Calculated properties

## Mg2ZnCd2O5 (Cm)
r2SCAN+D4 results
computed bandgap: 1.31 eV

## CeO (001) surface (Fm-3m), 9.8 Å slab
GAM results
computed bandgap: 0.00 eV

## K2HgCl4 (C2/m)
DFT-r2SCAN results
computed bandgap: 2.87 eV

## Bi2Sb2S3Te3 (P2/m), 2D slab, 2L
HSE06+D3 results
computed bandgap: 0.49 eV

## BiSbSe3 (Pmn21)
HSEsol results
computed bandgap: 1.18 eV

## PtNi3Al4 (100) surface (I4/mmm), 8.2 Å slab
DFT-HSE06 results
computed bandgap: 0.00 eV

## Cs2TiF6 (110) surface (Fm-3m), 9.5 Å slab
optB88-vdW results
computed bandgap: 4.81 eV

## ScSbTe (Pnma)
HSEsol results
computed bandgap: 0.28 eV